DFT (r2SCAN) run on F at the Σ5 (210)[001] symmetric tilt grain boundary in fcc Au, most stable site, one solute atom per 0.76 nm² finished: closest F-Au separation at the solute atom = 2.35 Å, QTAIM charge of the F solute = -0.69 e, Voronoi volume VV of solute F = 18.6 Å³